Simulation summary

Q: What does HSE06-D3(BJ)//r²SCAN+rVV10 give for the reaction O-[C4H12NSi]* + MoCl5 → O-MoCl4* + [C4H12NSi]Cl at a full inhibitor layer of bis(dimethylamino)dimethylsilane (bound by SiMe2(NMe2)2 + H* → SiC4H12N* + C2H7N; 1.7 per nm²), less one molecule per cell, on a-HfO2 (6.7 OH/nm²) (1.19 nm² cell) (remark: not checked against measurements; its electronic state is in doubt; one patch of a glass that a learned potential made)?
A: The ΔE‡ (from the adsorbed state) is 0.81 eV.

Q: What does r²SCAN+rVV10 give for the reaction [C8H18O3P]* + Ru(tmm)(CO)3 → [C8H18O3P]Ru(tmm)(CO)2* + CO (Ru(tmm)(CO)3 = tricarbonyl(trimethylenemethane)ruthenium) at a full inhibitor layer of octylphosphonic acid (bound by OctPO3H2 → PC8H18O3* + ½ H2; 5.0 per nm²), less one molecule per cell, on clean TiN(100) (1.78 nm² cell) (remark: not checked against measurements; from a constrained structure, not a true saddle; its electronic state is in doubt)?
A: The ΔE‡ (from the adsorbed state) is 3.86 eV.

Q: What does optB88-vdW//r²SCAN+rVV10 give for the reaction Hf(MeCp)2Me2 → C14H19Hf* + H* (by C-H scission; Hf(MeCp)2Me2 = dimethylbis(methylcyclopentadienyl)hafnium) on amorphous MoO3 with an OH density of 4.1 nm⁻², as a model of native Mo oxide (1.46 nm² cell) (remark: r2SCAN+rVV10 missed its lab check on barriers; a higher saddle may lie on the way; an unconfirmed saddle; one patch of a glass that a learned potential made)?
A: The ΔE‡ (from the adsorbed state) is 1.70 eV and the transition-state energy referenced to the reactants at infinite separation is 0.55 eV.

Task: estimate the RPBE//r²SCAN+rVV10 result for the reaction Ru(tmm)(CO)3 → Ru(tmm)(CO)2* + CO* (Ru(tmm)(CO)3 = tricarbonyl(trimethylenemethane)ruthenium) on bare Cu(110) slab (1.08 nm² cell) (remark: r2SCAN+rVV10 missed its lab check on barriers; a higher saddle may lie on the way; the adsorbed molecule has a nearly broken bond).
Answer: ΔE‡ (from the adsorbed state) 0.88 eV

Q: What does HSE06-D3(BJ)//r²SCAN+rVV10 give for the reaction [C4H9S]* + Ru(EtCp)2 → EtCp* + [C4H9S]Ru(EtCp) (Ru(EtCp)2 = bis(ethylcyclopentadienyl)ruthenium) at a full inhibitor layer of butanethiol (bound by BuSH + NH2* → C4H9S* + NH3; 3.4 per nm²), less one molecule per cell, on Si(100)-(2×1), with one NH2 and one H on each dimer, and every NH2 on the same side of the row (1.18 nm² cell) (remark: not checked against measurements; a higher saddle may lie on the way; crowded by its periodic images; from a constrained structure, not a true saddle)?
A: The ΔE‡ (from the adsorbed state) is 3.97 eV.

Q: What does r²SCAN+rVV10 give for the reaction Hf(NMe2)4 → C8H23HfN4* + H* (by C-H scission; Hf(NMe2)4 = tetrakis(dimethylamido)hafnium) at a full inhibitor layer of (dimethylamino)trimethylsilane (bound by SiMe3(NMe2) → SiC5H14N* + ½ H2; 2.2 per nm²), less one molecule per cell, on bare Ru(10-10) (0.92 nm² cell) (remark: not checked against measurements; crowded by its periodic images; its electronic state is in doubt; r2SCAN+rVV10's magnetism here may be an artefact)?
A: The ΔE‡ (from the adsorbed state) is 0.44 eV.

Q: What does r²SCAN+rVV10 give for the reaction C8H18O3P* + H2 → OctPO3H2 + H* at a full inhibitor layer of octylphosphonic acid (bound by OctPO3H2 + OH* → PC8H18O3* + H2O; 4.1 per nm²) on amorphous SiO2 with 4.1 OH per nm² (1.45 nm² cell) (remark: this method missed its lab check on layers' densities and losses; one patch of a glass that a learned potential made; the reference surface relaxed to a lower form; the slab has a lower form)?
A: The ΔE‡ (from the adsorbed state) is 1.63 eV, the transition-state energy referenced to the reactants at infinite separation is 1.59 eV, the ΔEr for forming the adsorbed products from the non-interacting reactants is 0.97 eV, the energy of the separated products relative to the separated reactants is 2.35 eV and the energy required to desorb the gaseous product is 1.38 eV.

Q: What does rev-vdW-DF2//r²SCAN+rVV10 give for the reaction N-H* + HfCp(NMe2)3 → N-Hf(NMe2)3* + CpH (HfCp(NMe2)3 = (cyclopentadienyl)tris(dimethylamido)hafnium) on amorphous Si3N4 with 4.3 NH2 and 4.3 NH per 100 Å² of surface (1.16 nm² cell) (remark: r2SCAN+rVV10 missed its lab check on barriers; a lower, reacted state exists; crowded by its periodic images; its edge-sharing tetrahedra may be unusually reactive; one patch of a glass that a learned potential made; the slab has a lower form)?
A: The ΔE‡ (from the adsorbed state) is 1.27 eV.

Task: estimate the optB88-vdW//r²SCAN+rVV10 result for the reaction C11H26NSi* → C8H17* + C3H9NSi* at a full inhibitor layer of (dimethylamino)dimethyl(octyl)silane (bound by SiMe2(nOct)(NMe2) → SiC11H26N* + CH3*; 1.3 per nm²) on bare W(110) (1.48 nm² cell) (remark: r2SCAN+rVV10 missed its lab check on layers' densities and losses; an unconfirmed saddle; the saddle may be that of another motion).
Answer: kinetic barrier 0.63 eV